Simulation summary

Compound  Symmetry  System  Functional  Remark  Result
gas-phase ion-pair formation e⁻ + EtC≡CEt → CH3CH2CCCH2⁺ + CH3⁻ + e⁻  -  parent molecule: 3-hexyne  B2GP-PLYP-D3(BJ)//ωB97X-D3(BJ)  not checked against measurements  thermodynamic energy threshold E_thr at 0 K 10.94 eV
aluminum oxide (Al₂O₃)  R-3c  corundum phase, relaxed shear deformation on the (0001) plane in the [-1100] direction  r2SCAN  -  elastic strain energy per atom at a shear strain of 1.4% 0.8 meV per atom; elastic strain energy per atom at a shear strain of 3.5% 4.9 meV per atom; elastic strain energy per atom at a shear strain of 7% 19.6 meV per atom; elastic strain energy per atom at a shear strain of 10.5% 43.5 meV per atom; elastic strain energy per atom at a shear strain of 14% 75.7 meV per atom; elastic strain energy per atom at a shear strain of 17.5% 114.3 meV per atom
a Ge vacancy near the interface of SiO2 on Si0.75Ge0.25(001) strained to Si  -  2.1 Å into the Si0.75Ge0.25 from interface 1, at a site bonded to 1 Ge + 3 Si  HSE06  one site in one model; the defect moves or rebonds away from this site; includes a wider rearrangement of the stack; this method missed its lab check  Et − Ev (0/-2), Si₀.₇₅Ge₀.₂₅ 0.79 eV; CTL (0/-2) depth below the Si₀.₇₅Ge₀.₂₅ CBM 0.13 eV; 0/-2 CTL referenced to the VBM of amorphous SiO₂ 4.53 eV; EC − Et (0/-2, a-SiO₂) 2.95 eV
amorphous mixed oxide of indium, gallium and zinc in the atomic proportions 5:1:6  -  O atom (bonded to 1 In, 1 Ga and 1 Zn; 2.87 Å from the defect) at an O vacancy holding one H (charge -1; as H on metal; the missing O was bonded to 1 In, 1 Ga and 1 Zn; nearest metals Ga at 1.8 Å, Zn at 2.1 Å, In at 2.7 Å, In at 3.0 Å and Zn at 3.0 Å)  r2SCAN  such values missed their lab check; a learned potential made the glass; it may ionize in a larger cell; metals trap two of the electrons, and in HSE06 such forms are almost never as stable as charge +1; includes a lasting rearrangement of the glass; the sign means little, as η is near 1  NQCC C_Q for ¹⁷O -4.18 MHz; asymmetry parameter η of the electric field gradient tensor 0.94